Computed values

Task: estimate the HSE06 result for gold at the magnesium position (site 2 of 3) in Cu2LaMg6 (space group P4/mmm) (1 of 24 replaced).
Answer: DOS within ~0.4 eV of EF 0.450 states/eV per atom

Q: What does r²SCAN give for a neutral vacant scandium site (site 1 of 2) in GaIn2Sc2N5 (space group R3m) (30 atoms/cell) (remark: doubtful: the moment doesn't fit the electron count, so bands are partly filled on this k-mesh)?
A: The total magnetic moment per cell is 2.694 Bohr magnetons and the maximum local spin moment is 0.255 Bohr magnetons.

Task: estimate the WC result for Te substituting for S (2-fold site) in RbFeS2 (space group C2/m) (1 in 20).
Answer: total magnetic moment per cell 0.000 Bohr magnetons and maximum local spin moment 2.458 Bohr magnetons

Task: estimate the MACE-MPA-0 (machine-learned potential) result for a neutral vacant niobium site (next to 12 Mn, 3 Nb and 1 Si) in Mn8Nb3Si (space group P3m1) (36-atom simulation cell, with respect to the elemental phases).
Answer: energy of formation 3.66 eV

Q: What does r²SCAN give for the Sn3CdSe4 (10-10) surface (space group R-3m) (thickness t = 6.0 Å)?
A: The surface formation energy is 0.28 J/m^2.

Q: What does PET-OMat-S (machine-learned potential) give for the (10-10) surface of Au2Cu (space group P-62m) (6.5 Å film)?
A: The surface formation energy is 0.96 J/m^2.

Q: What does LDA give for the PtRu2Ti3 (101) surface (space group P4/mmm) (thickness t = 8.8 Å)?
A: The DOS within ~0.2 eV of EF is 0.797 states/eV per atom.

Task: estimate the SOGGA result for aluminum at the arsenic position in PtLaAs (space group P6_3/mmc) (1 of 12 replaced) (remark: doubtful: it includes the strain energy of another functional's geometry).
Answer: ΔE_sub 1.36 eV

Q: What does r²SCAN give for lanthanum at the barium position in Ag2BaSb2 (space group Cmme) (1 of 6 replaced)?
A: The ΔE_sub is 0.16 eV.

Q: What does PET-MAD-S 1.6 (machine-learned potential) give for Al2PtCa (space group R3m)?
A: The bulk modulus K is 69 GPa.

Task: estimate the r2SCAN-L result for gallium at the tin position in Sn2Zn2PSb3 (space group C2) (1 of 8 replaced) (remark: doubtful: it includes the strain energy of another functional's geometry).
Answer: ΔE_sub -0.18 eV

Q: What does r²SCAN give for tin at the selenium position in cadmoselite (CdSe) (1 of 18 replaced)?
A: The calculated widest DOS gap near the Fermi level EF is 0.286 eV and the calculated electronic gap between occupied and empty levels is 0.000 eV.
Experiment gives undoped CdSe (P63mc) a band gap of 1.74 eV (300 K).

Q: What does PBEsol give for silver at the nickel position (site 1 of 4) in Ni7Fe (space group P-6m2) (x_Ag = 14.3%)?
A: The DOS within ~0.4 eV of EF is 1.370 states/eV per atom, the spin polarisation near the Fermi level is -64.25 %, the total magnetic moment per cell is 6.249 Bohr magnetons and the maximum local spin moment is 2.510 Bohr magnetons.

Task: estimate the PBEsol+SOC result for the Au5Ti3 (110) surface (space group P4/mmm) (thickness t = 4.8 Å) (remark: doubtful).
Answer: work function Φ 4.69 eV

Task: estimate the PBEsol result for Ni substituting for In in Nb3In (space group Pm-3n) (1 in 8).
Answer: ΔE_sub 0.04 eV

Q: What does LDA give for the VS (11-20) surface (space group P-6m2) (thickness t = 10.9 Å) (remark: doubtful: it includes the strain energy of another functional's geometry)?
A: The surface formation energy is 1.91 J/m^2.

Q: What does AM05 give for Pt substituting for Ti in beta-Ti3Au (space group Pm-3n) (1 in 24)?
A: The DOS within ~0.4 eV of EF is 1.070 states/eV per atom.

Q: What does HSEsol give for the Sn2Ca4N (001) surface (space group I4_1/amd) (thickness t = 21.5 Å)?
A: The work function Φ is 3.84 eV.

Q: What does BEEF-vdW give for niobium at the vanadium position (next to 4 Pt and 10 V) in PtV7 (space group I4/mmm) (1 of 28 replaced)?
A: The DOS within ~0.4 eV of EF is 0.955 states/eV per atom.

Task: estimate the HISS result for the (001) surface of EuGa (space group C2/m) (15.7 Å film).
Answer: DOS within ~0.2 eV of EF 0.468 states/eV per atom, spin polarisation near the Fermi level -2.25 % and maximum local spin moment 7.046 Bohr magnetons

Task: estimate the r²SCAN result for Sc3Pd2In3 (space group P-62m).
Answer: cell volume per atom 20.3 Å3/atom

Q: What does optB88-vdW give for Cl substituting for S (site 2 of 3) in Ta2PdS6 (space group C2/m) (1 in 18)?
A: The DOS within ~0.4 eV of EF is 0.169 states/eV per atom.

Q: What does EAM (force field) give for PdPt2Fe4 (space group I4mm) (remark: doubtful: it relaxed to a cell whose proportions differ from the given one's by over 8%)?
A: The cell volume per atom is 12.7 Å3/atom.

Task: estimate the vdW-DF3-opt2 result for the (010) surface of KNa2P (space group Pmmn) (9.6 Å film) (remark: doubtful: it includes the strain energy of another functional's geometry).
Answer: surface formation energy 0.37 J/m^2